First-principles data

We ran HISS on Y₂Sn₃Si (C222₁, No. 20) and found that its density of states within about 0.4 eV of the Fermi level is 0.353 states/eV per atom.